Calculated properties

C6H4N2O2S3 (P2_1/c, no. 14) by r2SCAN+rVV10 -> electron effective mass me* at 21° to [101] 5.2 mₑ, electron m* (∥ b) 6.9 mₑ, electron effective mass me* at 4° to [10−1] 12 mₑ